Relaxed structures from a DFT study of SiH3SiHSiH3 adsorbed on Si-terminated CoSi2(111) precovered with 3.4 acac per nm²

They can include metastable forms and reference structures, such as a clean host or a free molecule. Learned potentials proposed many of the starting structures, and made any amorphous part.

A slab (C25Co48H35O10Si96), relaxed in rev-vdW-DF2 with the first 72 atoms held:
214
Lattice="13.1029 0 0 -6.5515 11.3475 0 0 0 30" pbc="T T F"
Si 4.368 0 6
Si 10.919 0 6
Si 1.092 1.891 6
Si 7.643 1.891 6
Si -2.184 3.783 6
Si 4.368 3.783 6
Si 1.092 5.674 6
Si 7.643 5.674 6
Si -2.184 7.565 6
Si 4.368 7.565 6
Si -5.46 9.456 6
Si 1.092 9.456 6
Co 2.184 0 6.772
Co 8.735 0 6.772
Co -1.092 1.891 6.772
Co 5.46 1.891 6.772
Co 2.184 3.783 6.772
Co 8.735 3.783 6.772
Co -1.092 5.674 6.772
Co 5.459 5.674 6.772
Co -4.368 7.565 6.772
Co 2.184 7.565 6.772
Co -1.092 9.456 6.772
Co 5.459 9.456 6.772
Si 0 0 7.544
Si 6.551 0 7.544
Si 3.276 1.891 7.544
Si 9.827 1.891 7.544
Si 0 3.783 7.544
Si 6.551 3.783 7.544
Si -3.276 5.674 7.544
Si 3.276 5.674 7.544
Si 0 7.565 7.544
Si 6.551 7.565 7.544
Si -3.276 9.456 7.544
Si 3.276 9.456 7.544
Si 2.184 0 9.088
Si 8.735 0 9.088
Si -1.092 1.891 9.088
Si 5.46 1.891 9.088
Si 2.184 3.783 9.088
Si 8.735 3.783 9.088
Si -1.092 5.674 9.088
Si 5.459 5.674 9.088
Si -4.368 7.565 9.088
Si 2.184 7.565 9.088
Si -1.092 9.456 9.088
Si 5.459 9.456 9.088
Co 0 0 9.861
Co 6.551 0 9.861
Co 3.276 1.891 9.861
Co 9.827 1.891 9.861
Co 0 3.783 9.861
Co 6.551 3.783 9.861
Co -3.276 5.674 9.861
Co 3.276 5.674 9.861
Co 0 7.565 9.861
Co 6.551 7.565 9.861
Co -3.276 9.456 9.861
Co 3.276 9.456 9.861
Si 4.368 0 10.633
Si 10.919 0 10.633
Si 1.092 1.891 10.633
Si 7.643 1.891 10.633
Si -2.184 3.783 10.633
Si 4.368 3.783 10.633
Si 1.092 5.674 10.633
Si 7.643 5.674 10.633
Si -2.184 7.565 10.633
Si 4.368 7.565 10.633
Si -5.46 9.456 10.633
Si 1.092 9.456 10.633
Si 6.56 0.019 12.143
Si 13.102 0 12.128
Si 3.292 1.918 12.132
Si 9.823 1.896 12.133
Si 0.011 3.811 12.133
Si 6.567 3.787 12.142
Si -3.27 5.692 12.137
Si 3.285 5.67 12.141
Si -0.009 7.555 12.132
Si 6.567 7.573 12.144
Si -3.285 9.454 12.133
Si 3.29 9.467 12.144
Co 4.374 0.025 12.988
Co 10.924 0.015 13.029
Co 1.116 1.93 12.983
Co -2.174 3.815 13.004
Co 4.396 3.805 13.033
Co 1.106 5.698 13.025
Co 7.667 5.689 13.031
Co -2.182 7.587 13.03
Co 4.388 7.574 13.004
Co -5.459 9.475 13.047
Co 1.096 9.465 12.96
Co 7.66 1.898 13.051
Si 2.179 0.016 13.496
Si -1.079 1.909 13.466
Si 8.742 3.783 13.548
Si 2.194 7.571 13.521
Si -1.094 9.463 13.507
Si 5.457 1.893 13.56
Si 2.194 3.792 13.558
Si -1.092 5.681 13.562
Si 5.479 5.675 13.559
Si 8.732 7.566 13.574
Si 5.458 9.454 13.57
Si 2.176 11.329 13.572
Si 0.707 1.23 15.214
Si 10.544 3.095 15.236
Si 3.999 6.874 15.237
Si 0.692 8.784 15.181
Si -2.62 10.671 15.19
Si 3.953 10.655 15.241
Si 7.225 1.192 15.261
Si 3.971 3.11 15.273
Si 0.697 4.993 15.263
Si 7.282 4.97 15.278
Si -2.576 6.862 15.279
Si 7.242 8.745 15.299
Co 11.611 1.177 15.521
Co 1.782 6.883 15.649
Co -1.513 8.77 15.634
Co -4.823 10.648 15.595
Co 5.019 1.174 15.691
Co 8.355 3.035 15.668
Co 1.787 3.096 15.686
Co -1.488 4.965 15.691
Co 5.093 4.963 15.692
Co 8.349 6.847 15.701
Co 5.043 8.764 15.725
Co 1.761 10.646 15.759
Si 9.477 1.175 16.546
Si -0.414 2.978 16.542
Si 2.871 8.765 16.498
Si -3.683 8.867 16.549
Si -0.437 10.645 16.468
Si 2.83 1.111 16.575
Si 6.178 2.997 16.592
Si 9.445 4.849 16.642
Si 2.905 5.054 16.569
Si -0.39 6.942 16.566
Si 6.154 6.912 16.604
Si 6.109 10.699 16.553
H -3.574 6.895 17.737
H 3.632 3.105 17.817
H 0.246 4.918 17.796
H 6.814 4.949 17.854
O 9.934 0.992 18.234
O -0.474 2.697 18.301
O -3.565 9.172 18.303
O 6.017 10.895 18.267
O 2.782 0.889 18.353
O 6.299 2.681 18.37
O 9.462 4.654 18.448
O 2.996 5.38 18.371
O -0.278 7.195 18.362
O 6.126 7.178 18.385
H 1.173 10.726 18.71
C 3.193 3.121 18.813
C -0.156 4.926 18.809
C -3.554 6.929 18.834
C 6.412 4.931 18.866
C 9.662 0.095 19.156
C 2.783 1.869 19.234
C -0.555 3.661 19.204
C 6.231 3.62 19.299
C 2.954 4.416 19.265
C 9.429 5.645 19.334
C -0.313 6.236 19.263
C 6.057 6.202 19.282
C -3.517 8.248 19.25
C 5.474 10.543 19.404
C 1.685 11.269 19.538
H 7.725 0.893 19.602
H 6.881 9.016 19.838
C 4.132 10.702 19.766
H 10.871 2.971 20.298
C 6.438 9.892 20.34
H 1.179 1.278 20.503
C -1.174 3.219 20.487
H 4.741 7.334 20.519
H -5.839 10.589 20.545
H 1.564 10.692 20.465
C 2.256 1.496 20.579
C 5.573 6.623 20.628
C -3.32 8.79 20.627
H 5.131 2.475 20.734
C 6.035 3.104 20.685
C 2.615 4.832 20.663
H 2.57 5.927 20.718
C -0.436 6.706 20.674
H -2.323 9.264 20.688
H 3.842 10.18 20.681
H -0.695 2.289 20.829
H 8.851 4.218 20.816
C 9.202 5.256 20.761
H 0.253 7.555 20.821
H -4.056 9.577 20.838
H 2.754 0.575 20.918
H -1.449 7.08 20.875
H 6.888 2.458 20.955
H 1.632 4.431 20.953
H 5.25 5.77 21.233
H 8.452 5.914 21.226
H 6.379 7.142 21.176
H 2.411 2.282 21.327
H -1.111 3.975 21.278
H 5.974 9.597 21.289
H 5.973 3.907 21.428
H 3.353 4.455 21.387
H -2.978 5.341 21.359
H -0.194 5.919 21.397
H -3.395 8.01 21.396
